Compound; Symmetry; Case; Theory; Remark; Substitution energy [eV]
cubic SrTiO3; Pm-3m; W substituting for Ti, 1 in 8; DFT-r2SCAN; doubtful; 3.88
Zr6PdBi2; P31m; Pb substituting for Bi, 1 in 6; DFT-PBEsol; -; 0.43
monoclinic Ga6NP2As3; Pm; substitutional In impurity at the Ga site (site 6 of 6), 1/12 substitution; DFT (LDA); -; 0.77
monoclinic Ti3VSi8; C2; substitutional Al impurity at the Si site (site 5 of 6), 1/24 substitution; rev-vdW-DF2; doubtful: it includes the strain energy of another functional's geometry; -0.06
D019 WIr3; -; substitutional Ni impurity at the Ir site, 1/18 substitution; r²SCAN+rVV10; -; 0.59
rhombohedral K2InBiCl6; R3; substitutional Ba impurity at the K site (site 2 of 2), 1/8 substitution; DFT-r2SCAN; -; -0.53
rhombohedral YRhAl4Ge2; R-3m; substitutional Ni impurity at the Rh site, 1/4 substitution; DFT (LDA); doubtful; 0.69
fergusonite LaNbO4; -; substitutional Lu impurity at the La site, 1/4 substitution; rVV10; doubtful: it includes the strain energy of another functional's geometry; 0.42
geikielite (MgTiO3); R-3; substitutional Zn impurity at the Ti site, 1/8 substitution; DFT-PBEsol; -; 9.12
SrCaPd4Sn2; P-6m2; Ga substituting for Sn, 1 in 8; SevenNet-l3i5 (machine-learned potential); -; 0.13
triclinic Ba2CaAl2P4; P-1; substitutional Sc impurity at the Ca site, 1/4 substitution; PET-OMat-S (machine-learned potential); -; -0.17
rhombohedral TaNb5C3; R3; substitutional Ti impurity at the Ta site, 1/4 substitution; DFT-HSE06; -; -0.06